Calculated properties

orthorhombic Sc4GaS2 in Cmcm, #63; linear response in r²SCAN; electron-phonon coupling λ: 0.46
tetragonal VRu4Ga3 in I4/mmm, #139; DFT (r2SCAN); bulk modulus: 243 GPa
Ca2TeS in R3m; DD-RSH-CAM with spin-orbit coupling; calculated excess of the least direct gap over the band gap by DD-RSH-CAM: 0.00 eV
orthorhombic Ti3ZnN in Cmcm, #63; DFT (r2SCAN); phonon-limited resistivity at 300 K along the best direction: 23.83 μΩ cm
rhombohedral Bi6WO12 in R-3, #148; hybrid DFT (HSE06); calculated band gap: 3.42 eV
NbVO5 in Pnma; r²SCAN+rVV10; bulk modulus: 109 GPa
orthorhombic VAlB in Cmcm, #63, (010) surface; DFT (r2SCAN); surface energy: 1.40 J/m2
trigonal Sb4AsTe7 in P-3m1, #164; rev-vdW-DF2; calculated band gap: 0.00 eV
orthorhombic Sc2Te in Pnma, #62, (101) surface; r²SCAN+rVV10; surface energy: 1.16 J/m2
monoclinic AgNiF5 in C2/c, #15, (001) surface; r²SCAN+U; surface energy: 0.42 J/m2
tetragonal LaSnO in P4/nmm, #129, temperature: 300, mass of: O, mass: 128.0; Boltzmann equation in r²SCAN, with O's mass set to 128 (remark: without scattering by electrons; metallic, and in good metals electrons carry most of the heat; the lattice part leaves out scattering by electrons, so may be too high); mean lattice thermal conductivity at 300 K by the Boltzmann equation in r2SCAN, with one element's mass changed: 2.58 W/(m K); lattice thermal conductivity in its best direction at 300 K by the Boltzmann equation in r2SCAN, with one element's mass changed: 3.47 W/(m K); lattice thermal conductivity in its worst direction at 300 K by the Boltzmann equation in r2SCAN, with one element's mass changed: 0.80 W/(m K); ratio of the best direction's lattice thermal conductivity to the worst's at 300 K by the Boltzmann equation in r2SCAN, with one element's mass changed: 4.32; mean lattice thermal conductivity with one isotope of each element at 300 K by the Boltzmann equation in r2SCAN, with one element's mass changed: 2.59 W/(m K); lattice thermal conductivity along a at 300 K by the Boltzmann equation in r2SCAN, with one element's mass changed: 3.47 W/(m K)
1T-PtS2; a thermal average over PBEsol's bands (fitted to HSE06's, with spin-orbit coupling); electrons' conductivity mass on HSE06's bands: 0.412 mₑ
monoclinic Nb3Te4Se2 in C2/m, #12; r²SCAN+rVV10; bulk modulus: 41 GPa
orthorhombic Ho3Fe4Ge4 in Immm, #71; DFT (r2SCAN); volume: 17.4 Å³/atom
CdIn4P4Se in R3m; hybrid DFT (HSE06); calculated band gap: 1.25 eV
tetragonal Sn5SbTe4 in I4/mmm, #139; r²SCAN, from the optical spectrum; plasma energy of the free electrons: 3.12 eV